Computed values

Compound	Space group	System	Theory	Remark	Result
Ir atom adsorbed on the mixed Ir–Si termination of MnP-type IrSi(010)	-	ideal bulk termination	PBEsol	the same calculation in r2SCAN missed its lab check on pure metals' adatoms; the perfect crystal would probably distort at 0 K; a lower path may exist; this ideal face wouldn't be stable in equilibrium; the crystal distorts easily, so it may depend on the cell	migration energy barrier transverse to [100] 2.51 eV
Al3 Nb1	I4/mmm	paired Al and Nb vacancies, tetragonal D0_22-ordered, space group I4/mmm (No. 139)	RPBE	the same calculation in r2SCAN missed its lab check on diffusion in compounds; a lower path may exist	in-plane migration energy E_m (⊥ c) 2.48 eV; activation energy for diffusion in the basal plane (formation + migration), stoichiometric crystal at 300 °C 5.62 eV; migration energy along the c axis 3.32 eV; Q∥c (formation plus migration), stoichiometric crystal at 300 °C 6.46 eV; c-direction migration barrier E_m (reference: lowest metastable intermediate on the path) 3.07 eV
diffusion of the Si self-interstitial in bulk C11b MoSi2	-	-	PBEsol	not checked against measurements	E_mig 0.41 eV
Si vacancy on Si-terminated fluorite CoSi2(111)	-	ideal bulk truncation, energetically most favorable termination	PBEsol	the same calculation in r2SCAN missed its lab check on pure metals' adatoms; this ideal face wouldn't be stable in equilibrium	energy barrier to migration 1.11 eV; diffusion activation energy including the defect formation energy, for the stoichiometric crystal at 300 °C 2.58 eV
Hf1 O2	Pca2_1	B hopping between interstitial positions, path: the lowest for long-range travel along one line, charge +3	HSE06	not checked against measurements	E_mig 0.71 eV
α-quartz SiO2	P3221	S migration by the interstitial mechanism, path: the lowest for long-range travel along one line, charge -2	r²SCAN	not checked against measurements	E_mig 0.44 eV
single ruthenium atom adsorbed on the aluminum-terminated (001) face of Ru2Al3 in the Os2Al3 structure	-	ideal bulk truncation, energetically most favorable termination	r²SCAN	this method missed its lab check on pure metals' adatoms; uses lower magnetic states in which it wasn't relaxed	energy barrier to migration 1.29 eV; diffusion activation energy including the defect formation energy, for the stoichiometric crystal at 300 °C 3.62 eV
diffusion of the pair of substitutional Ge and a vacancy on Si sites in bulk diamond-cubic Si	-	defect charge state 0	r²SCAN	not checked against measurements	E_mig 0.52 eV
anatase TiO2	I41/amd	C migration by the interstitial mechanism, path: the lowest for long-range travel, charge +4	r²SCAN	not checked against measurements	E_mig 1.35 eV; volume of migration, defined as +∂E_m/∂p 1.4 Å³; ∂E_m/∂ε_biax in the (001) plane, tensile strain positive -59 meV/%; lowest (signed) strain coefficient of the migration energy among orientations, under uniaxial tension along [100] -34 meV/%; maximum strain derivative of the migration barrier over orientations, uniaxial stress along [100] (tensile strain positive) -14 meV/%
4H-SiC	-	migration of the O_C–Va_C pair, path: the lowest for long-range travel within one plane, charge 0	r²SCAN	not checked against measurements	E_mig 3.25 eV
Al1 N1 Ti2	P6_3/mmc	vacancy-assisted Ru migration, occupying the Al lattice site, associated with a missing Al atom	PBEsol on r2SCAN geometries	not checked against measurements; activation energies built on it missed their lab check	migration barrier within the (001) plane 0.82 eV; highest saddle-point energy for solute jumps, relative to the most stable solute–vacancy pair 0.81 eV
VSi2	P6222	Si vacancy	PBEsol	the same calculation in r2SCAN missed its lab check on diffusion in compounds	in-plane migration energy E_m (⊥ c) 0.58 eV; activation energy for diffusion in the basal plane (formation + migration), stoichiometric crystal at 300 °C 2.80 eV; migration energy along the c axis 0.74 eV; Q∥c (formation plus migration), stoichiometric crystal at 300 °C 2.96 eV
Al1 Hf1	Cmcm	vacant Al site	PBEsol	the same calculation in r2SCAN missed its lab check on diffusion in compounds	migration barrier along the a axis 1.59 eV; activation energy for diffusion along a (formation + migration), stoichiometric crystal at 300 °C 3.81 eV; migration energy along the c axis 0.88 eV; Q∥c (formation plus migration), stoichiometric crystal at 300 °C 3.11 eV
diffusion of the Ir_i defect along the Σ = 5 (310)[001] symmetric tilt CSL boundary in IrAl of the CsCl structure type	-	-	RPBE	not checked against measurements	E_m along [001] 2.09 eV
C	Fd-3m	B migration by the vacancy mechanism, path: the lowest for long-range travel, on C's site, paired with a vacancy of C, charge -1	HSE06	-	E_mig 4.48 eV
the Si vacancy on Si-terminated C49 TiSi2(110)	-	top atoms shifted to the lowest form found in the cut's own cell	PBEsol	the same calculation in r2SCAN missed its lab check on pure metals' adatoms; a lower path may exist; this form of the face wouldn't be stable in equilibrium	migration energy barrier transverse to [001] 1.00 eV